Task: estimate the DFT (PBEsol) result for Cu2GaAlSeS3 in P1.
Answer: formation energy per atom -0.68 eV atom⁻¹

Q: What does PET-OMat-S+D3(BJ) (machine-learned potential) give for anorpiment (As2S3) in P-1?
A: The formation energy per atom is -0.20 eV atom⁻¹.
Experimentally, As2S3 (orpiment, P21/c) has a formation enthalpy of -91.6 kJ/mol, or -0.19 eV/atom (298.15 K).

Q: What does BEEF-vdW give for PdAu4Sn in C2/m?
A: The formation energy per atom is -0.12 eV atom⁻¹.

Q: What does HSE06 hybrid DFT give for Rb2LaAgI6 in P-3m1?
A: The formation energy per atom is -1.49 eV atom⁻¹.

Q: What does mBEEF give for MgPtPdGe in Pmmm?
A: The formation energy per atom is -0.68 eV atom⁻¹.

Task: estimate the LAK result for MgAg2GeS4 in I-4 (remark: doubtful: it includes the strain energy of another functional's geometry).
Answer: formation energy per atom -0.74 eV atom⁻¹

Q: What does PET-MAD-S 1.6 (machine-learned potential) give for B3AlP2As2 in R3m?
A: The formation energy per atom is -0.16 eV atom⁻¹.

Task: estimate the PET-OMAD-S (machine-learned potential) result for Hf2WGa3 in R-3m.
Answer: formation energy per atom -0.38 eV atom⁻¹

Q: What does MS1 give for BaSrOsH6 in F-43m?
A: The formation energy per atom is -0.59 eV atom⁻¹.

Task: estimate the revTPSS result for MgSb2C2 in P-3m1 (remark: doubtful: it includes the strain energy of another functional's geometry).
Answer: formation energy per atom 0.49 eV atom⁻¹

Task: estimate the r2SCAN meta-GGA result for CdSnTe2 in R-3m.
Answer: formation energy per atom -0.34 eV atom⁻¹

Task: estimate the PET-OMat-S (machine-learned potential) result for CaMgNb2B8 in Immm.
Answer: formation energy per atom -0.48 eV atom⁻¹